First-principles data

Within PBEsol+DMFT, Ta2Nb2CrC5 (R-3m) is found to have a largest long-lived d-shell local moment in the paramagnetic state of 1.579 μ_B and a largest instantaneous d-shell magnetic moment of 2.365 μ_B.
Within HSE06, the (010) PbSbO2I surface (P2_1/m, #11) (film 10.6 angstroms in thickness) is found to have an electron affinity (EA) of 2.75 eV.
Within r²SCAN, the (0001) Pd3AuBi6Sb2 surface (R-3, #148) (film 11.9 angstroms in thickness) is found to have a calculated bandgap energy of 0.00 eV.
Within HSE06, the (110) surface of Ti4AlSb (C2/m) (3.4 Å film) is found to have a calculated bandgap energy of 0.00 eV.